[r²SCAN+rVV10] orthorhombic PaRbS4Sn [#74]: conduction-band effective mass = 4.70 m0
[DFT (r2SCAN)] monoclinic Au7Ca3Si2 [#10]: plasma energy ħω_p = 4.28 eV, RMS Fermi velocity = 6.81 ×10⁵ m/s, ρλ = 19.5 ×10⁻¹⁶ Ω m², lowest free-carrier plasma energy = 3.42 eV, maximum Drude plasma frequency = 4.73 eV, resistivity scaling figure of merit ρλ for the best axis = 16.3 ×10⁻¹⁶ Ω m²
[r²SCAN+rVV10] CsTlRuO4 [I-4]: ⟨q_Bader⟩(Cs) = 0.89 e, ⟨q_Bader⟩(Tl) = 0.82 e, ⟨q_Bader⟩(Ru) = 2.06 e, ⟨q_Bader⟩(O) = -0.94 e
[DFT (r2SCAN)] La2AgCuO2Te2 [P-4m2]: conduction-band effective mass = 1.30 m0
[DFT (r2SCAN)] MgHfRhZn [F-43m]: wavelength of the reflectance dip = 600 nm, R at the reflectance dip = 30 %
[r²SCAN+rVV10] orthorhombic Ba2HgSb2 [#36]: shear modulus of elasticity = 17.1 GPa, E-modulus = 43.8 GPa, Poisson's ratio (μ) = 0.28, density ρ = 6.38 g cm⁻³, hydrostatic bulk modulus = 31.4 GPa, universal anisotropy index (5G_V/GR + KV/KR − 6) = 1.0
[DFT (r2SCAN)] SrPt2Si [P6222]: Sr-site Vzz = 5.48 ×10²¹ V/m², Sr-site field-gradient asymmetry parameter = 0.69, absolute value of the nuclear quadrupole coupling constant of strontium = 40.4 MHz, max. NQR freq. (Sr) = 6.47 MHz, Si-site Vzz = -4.14 ×10²¹ V/m², Si-site field-gradient asymmetry parameter = 0.55
[DFT (r2SCAN)] monoclinic CrGa2InSe6 [#15]: magnetic moment per atom = 0.00 Bohr magnetons per atom
[DFT (r2SCAN)] trigonal CaGe2MgRh2 [#164]: 11 component of the elastic stiffness tensor in Voigt notation = 193 GPa, 12 component of the elastic stiffness tensor in Voigt notation = 73.6 GPa, 13 component of the elastic stiffness tensor in Voigt notation = 37.5 GPa, 33 component of the elastic stiffness tensor in Voigt notation = 114 GPa, 44 component of the elastic stiffness tensor in Voigt notation = 38.9 GPa, 14 component of the elastic stiffness tensor in Voigt notation = 20.9 GPa
[DFT (r2SCAN)] orthorhombic Fe2Sc6Zn [#71]: ΔEf = -0.08 eV per atom
[DFT (r2SCAN)] monoclinic AlCr2O8Tl [#12]: number of 3d electrons per chromium atom in filled states = 3.9, DOS-weighted average of E − E_VBM over occupied Cr 3d states = -3.82 eV, number of 2p electrons per oxygen atom in filled states = 4.7, DOS-weighted average of E − E_VBM over occupied O 2p states = -2.36 eV
[r²SCAN+rVV10] triclinic C12H15F3N4O2Sn [#2]: ⟨q_Bader⟩(Sn) = 2.69 e, ⟨q_Bader⟩(C) = 0.36 e, ⟨q_Bader⟩(O) = -1.24 e, ⟨q_Bader⟩(N) = -0.88 e, ⟨q_Bader⟩(H) = 0.09 e, ⟨q_Bader⟩(F) = -0.76 e
[DFT (r2SCAN)] orthorhombic IrMg2Zn [#59]: plasma energy ħω_p = 5.14 eV, RMS Fermi velocity = 6.59 ×10⁵ m/s, ρλ = 13.2 ×10⁻¹⁶ Ω m², lowest free-carrier plasma energy = 4.53 eV, maximum Drude plasma frequency = 6.09 eV, resistivity scaling figure of merit ρλ for the best axis = 9.71 ×10⁻¹⁶ Ω m²
[DFT (r2SCAN)] monoclinic C3Mn2V4Zn3 [#15]: magnetization = 0.41 T, P(EF) = -11 %
[DFT (r2SCAN)] Ba2ScZn3Sn4 [P-4m2]: reflectance at 450 nm = 49 %, reflectance at 550 nm = 52 %, reflectance at 633 nm = 51 %, reflectance at 650 nm = 51 %
[r²SCAN+rVV10] Na2U2PuSe6 [C2/m]: Na-site Vzz = -0.052 ×10²¹ V/m², Na-site field-gradient asymmetry parameter = 0.72, absolute value of the nuclear quadrupole coupling constant of sodium = 0.131 MHz, max. NQR freq. (Na) = 0.071 MHz